crystal & space group & method & remark & formation energy per atom [eV per atom] \\
\hline
Pt$_{2}$Ni$_{3}$Si$_{4}$ & P3m1 & r2SCAN+rVV10 & - & -0.3 \\
Mg$_{2}$PdH$_{4}$ & I4/mmm & rSCAN & doubtful: it includes the strain energy of another functional's geometry & -0.3 \\
AlInSe$_{3}$ & R3m & rev-vdW-DF2 & - & -0.7 \\
Cs$_{2}$K$_{2}$ZrSe$_{4}$ & C222 & DFT (PBEsol) & - & -1.2 \\
Pd$_{3}$Al & I4/mmm & DFT (r2SCAN) & - & -0.6 \\
Ba$_{2}$Al$_{2}$O$_{5}$ & P4/mmm & hybrid DFT (HSE06) & - & -2.9 \\
AgNiCuAl & Pmmm & WC & doubtful: it includes the strain energy of another functional's geometry & -0.2 \\
Pt$_{7}$Ge$_{2}$Si$_{2}$ & P3m1 & DFT (LDA) & doubtful: it includes the strain energy of another functional's geometry & -0.3 \\
Gd$_{6}$Cu$_{2}$ZnAg$_{3}$ & I4mm & hybrid DFT (HSE06) & - & -0.2 \\
MgLaFe$_{2}$Sb$_{2}$ & P$\bar{3}$m1 & DFT (r2SCAN) & doubtful & -0.3 \\
CoRuNi4Zn2C2 & I4/mmm & DFT (r2SCAN) & - & 0.0 \\
SrZnF4 & Cmcm & PET-MAD-S 1.6 (machine-learned potential) & - & -3.4 \\
C5H5N3Te & P-1 & rVV10 & - & 0.0 \\
LaZnGe2 & P21/m & DFT (PBEsol) & - & -0.6 \\
Cr$_{3}$FeAl$_{4}$ & P4/mmm & MACE-MPA-0 (machine-learned potential) & not the ground state & -0.1 \\
Zr2Ti2B3 & C2/m & PET-OMat-S (machine-learned potential) & - & -0.3 \\